First-principles data

At the HSE06 level, the (110) surface of Cs2InCrI6 in Fm-3m (8.3 Å film) (remark: not the ground state) shows an EA of 4.41 eV.